DFT results

CuMnIn2F6 (space group Fm-3m) was studied in MACE-MPA-0 (machine-learned potential) (remark: without LO-TO splitting), where its ω_max(Γ) equals 348 1/cm.
In2Al3As2Sb3 (space group R3m) was studied in SevenNet-0 (machine-learned potential) (remark: without LO-TO splitting), where its ω_max(Γ) equals 301 1/cm.
GaIn2Cd3P3Se3 (space group Cm) ((010) in-plane biaxial strain of +0.8%) was studied in HSE06 (remark: without LO-TO splitting), where its ω_max(Γ) equals 344 1/cm.
Co5Al4Ge (space group P4/mmm) (+0.5% uniaxial strain along [001]) was studied in MACE-MPA-0 (machine-learned potential) (remark: without LO-TO splitting), where its ω_max(Γ) equals 370 1/cm.
Al3InPAs3 (space group Pmm2) (at a pressure of 2 GPa) was studied in PBEsol (remark: without LO-TO splitting), where its ω_max(Γ) equals 420 1/cm.
Mg3STe2 (space group Imm2) was studied in r²SCAN (remark: without LO-TO splitting), where its ω_max(Γ) equals 326 1/cm.
Ba4N2HBr (space group R-3m) (+1.5% biaxial strain in the (0001) plane) was studied in r²SCAN (remark: without LO-TO splitting), where its ω_max(Γ) equals 711 1/cm.
Within r²SCAN, Ti3HfSi2C6 (space group P3m1) ((0001) in-plane biaxial strain of +0.75%) (remark: without LO-TO splitting) is found to have an ω_max(Γ) of 810 1/cm.